We ran HSE06 on r²SCAN geometries on an O atom (bonded to 1 In and 2 Zn; to 1 In and 3 Zn without the defect; 2.36 Å from the defect) at an O vacancy (charge +2; the missing O was bonded to 1 Ga and 3 Zn; nearest metals Zn at 2.1 Å, Zn at 2.1 Å, Ga at 2.1 Å, Zn at 2.3 Å and Ga at 3.1 Å) in amorphous InGaZnO<sub>4</sub> (remark: such values missed their lab check; a learned potential made the glass) and found that its ¹⁷O quadrupole coupling C_Q (eQV_zz/h) is 3.00 MHz.
We ran r²SCAN+rVV10 with HSE06 band edges on interstitial F in 2H-MoS2 in P63/mmc (remark: a lower state may be missing; a further charge may be stable) and found that its maximum stable charge state, q<sub>max</sub> is 1 e and its lowest thermodynamically stable charge state is -1 e.
We ran r²SCAN+rVV10 on fluorinated α-Al<sub>2</sub>O<sub>3</sub>(0001) (15.3 bridging F nm⁻²) after exchange of 0.7 O nm⁻² for 2 F apiece (1.37 nm² cell) (remark: a rebuilt layer, which a real surface needn't reach) and found that its mean Bader atomic charge q<sub>B</sub> of added F bonded to 3 neighboring Al, one or more of them over 0.6 Å higher than the F is -0.93 e and its avg. F-Al bond length (added F bonded to 3 Al, ≥1 of them over 0.6 Å above it) is 1.961 Å.
We ran harmonic transition-state theory on rev-vdW-DF2 on Cl–H bond scission in adsorbed HCl on Rh(111) with a Cl precoverage of 7.0 × 10^14 cm⁻² (1.01 nm² cell) (remark: this method missed its lab check on clean surfaces' barriers; any barrier to entering the layer is left out) and found that its log10 γ (reaction probability per gas-phase collision with the surface, no blocking by the layer, 300 °C) is -3.4.
We ran r²SCAN+rVV10 on tetrakis(dimethylamido)hafnium adsorbed on a full inhibitor layer of acetylacetone (enol) (bound by Hacac + OH* → C5H7O2* + H2O; 4.1 per nm²) on amorphous MoO<sub>3</sub> surface bearing 4.1 OH groups per square nanometer, a model of the native oxide on Mo metal (1.46 nm² cell) (remark: one patch of a glass that a learned potential made; the inhibitor has turned some surface atoms into loose molecules, and may etch) and found that its elevation of the precursor's Hf above the highest non-hydrogen atom of the undisturbed layer is 0.4 Å.
When Sb on Be's site in wurtzite BeO in P63mc (charge +1, no free-carrier scattering, 1e20 defects/cm³) is calculated with r²SCAN + T-matrix and Boltzmann transport (remark: this method missed its lab check on dopants that give free carriers; the defect's scattering is probably a little low), the average phonon-defect scattering rate at 3 THz is 340 ns⁻¹, the average phonon-defect scattering rate at 4 THz is 73 ns⁻¹, the average phonon-defect scattering rate at 6 THz is 75 ns⁻¹, the average phonon-defect scattering rate at 8 THz is 120 ns⁻¹, the average phonon-defect scattering rate at 12 THz is 170 ns⁻¹ and the average phonon-defect scattering rate at 16 THz is 200 ns⁻¹.
We ran PBEsol on rescaled r²SCAN geometries on a free-standing 1.12 nm thick (10-10) film of molybdenum monophosphide in P-6m2 (8 atomic layers, unlike faces with the top one P-terminated, with 9.7 H atoms/nm² adsorbed in an ordered layer on the top face, 300 K, current along [0001]) (remark: not checked against measurements) and found that its conductance per unit width in the ballistic limit is 7.25 G₀/nm, its ballistic conductance per unit area is 0.504 ×10¹⁵ S/m², its ballistic conductance per unit area relative to bulk is 0.665, its CRTA conductivity divided by the bulk value at identical τ is 0.393 and its ballistic conductance ratio G/G<sub>clean</sub> (same crystallographic direction) is 0.822.
We ran HISS on substitutional silver in diamond-cubic germanium (net spin 1 μB at charge 0 and 2 μB at charge -1) (remark: the spin is unsure) and found that its mass-weighted structural difference ΔQ = (Σ m<sub>i</sub> ΔR_i²)^½ between charge states 0 and -1 is 2.39 amu^½ Å and its max. atomic displacement, 0/-1 is 0.11 Å.
When the etch step CH3F(g) → CH3 (on 1 O) + F (on 1 Hf) (CH3F breaking its C-F bond) on bare amorphous HfO2 (1.19 nm² cell) is calculated with r²SCAN+rVV10 (remark: one patch of a glass that a learned potential made), the ZPE correction to the activation energy from the adsorbed state is -0.06 eV, the ZPE correction to the transition-state energy (vs. separated reactants) is 0.00 eV, the ZPE correction to E<sub>ads</sub> before reaction is 0.06 eV and the zero-point energy correction to the reaction energy, from separated reactants to product is 0.05 eV.
We ran rev-vdW-DF2 on an adlayer of SiF on Si-terminated Mo3Si(110) (1.35 nm² cell) (remark: not checked against measurements) and found that its mean formation energy per adsorbate at 0.7 per nm², referenced to HF(g), SiH<sub>4</sub>(g) and H<sub>2</sub>(g) is -1.69 eV, its mean formation energy per adsorbate at 3.0 per nm², referenced to HF(g), SiH<sub>4</sub>(g) and H<sub>2</sub>(g) is -1.79 eV, its mean formation energy per adsorbate at 5.9 per nm², referenced to HF(g), SiH<sub>4</sub>(g) and H<sub>2</sub>(g) is -1.66 eV, its mean formation energy per adsorbate at 8.9 per nm², referenced to HF(g), SiH<sub>4</sub>(g) and H<sub>2</sub>(g) is -1.57 eV and its mean formation energy per adsorbate at 11.8 per nm², referenced to HF(g), SiH<sub>4</sub>(g) and H<sub>2</sub>(g) is -1.39 eV.
We ran ωB97M(2)//PBE0-D3(BJ) on the gas-phase reaction Ta(CH3)3Cl2 → Ta(CH2)(CH3)Cl2 + CH4 (remark: not checked against measurements) and found that its heat of reaction, ΔH, at 298 K is 53.4 kJ/mol.
When gaseous MgCl(OtBu) (name: (tert-butoxo)chloromagnesium) is calculated with binary-encounter-Bethe (BEB) theory on Hartree-Fock orbitals with an ωB97M-V threshold (remark: not checked against measurements), the peak electron-impact total ionization cross section (TICS) is 18.0 Å² and the electron energy E<sub>max</sub> at peak ionization cross section is 74 eV.
We ran HSE06 on a gallium-on-arsenic antisite in ZB gallium monoarsenide (charge +1, spin 3/2, about Td symmetry, nucleus: As with 4 Ga at 2.45 Å, 8.03 Å from the atom with the most spin, mean of 12 alike) (remark: the ground state is unsure; the isotropic part lacks core polarization; in a test radical the isotropic part was over 25% off the all-electron value) and found that its arsenic-75 hyperfine tensor eigenvalue with the smallest absolute value is 2.85 MHz, its ⁷⁵As A-tensor principal value (second largest in magnitude) is 2.90 MHz and its arsenic-75 hyperfine tensor eigenvalue with the largest absolute value is 9.02 MHz.
When [CuF(H<sub>2</sub>O)<sub>5</sub>]⁺(aq) (octahedral, doublet) is calculated with ωB97M-V/SMD//B3LYP-D4 with 12 explicit outer waters, the total IAO charge of the explicit outer hydration shell is 0.30 e.
When randomly placed interstitial O atoms in zirconium trialuminide in I4/mmm (D023 structure, 12.0 per 100 lattice sites, atoms at rest, averaged over directions) is calculated with LDA + Kubo-Greenwood on PBEsol geometries (remark: not checked against measurements), the residual (zero-temperature) resistivity is 195 uOhm cm and the concentration-normalised residual resistivity of the defects is 16 μΩ cm per % of sites.
When iridium replacing aluminum in wurtzite aluminium nitride (charge +2, no free-carrier scattering, 1e20 defects/cm³, averaged over directions) is calculated with PBEsol (partly with r²SCAN force constants) + T-matrix and Boltzmann transport (remark: the same calculation in r2SCAN missed its lab check on dopants that give free carriers; from a small supercell, whose images affect the defect strongly), the κ<sub>L</sub> (300 K, defect mass perturbation only) is 111 W/m·K.